Simulation summary

| Crystal | System | Theory | Remark | Result |
|---|---|---|---|---|
| N_O point defect close to the interface of amorphous HfO2 on amorphous InGaZn4O7 | at a depth of 2.9 Å in amorphous InGaZn4O7 from interface 2, with 1 Ga and 3 Zn nearest neighbors | TASK | one site in one model; a metastable level in HSE06; the same calculation in HSE06 missed its lab check | Et − Ev (0/-1), a-InGaZn4O7 1.18 eV |
| C on O's site with added H near the interface of amorphous Al2O3 on amorphous InGaZn4O7 | 0.3 Å into the amorphous Al2O3 from interface 1 | HISS | one site in one model; a metastable level in HSE06; the passivant doesn't stay bonded at the defect; a nearby site is lower; a lower state of another sort isn't counted; includes a wider rearrangement of the stack; an unsure charge correction; the same calculation in HSE06 missed its lab check | Et − Ev (+7/+6), a-InGaZn4O7 3.08 eV |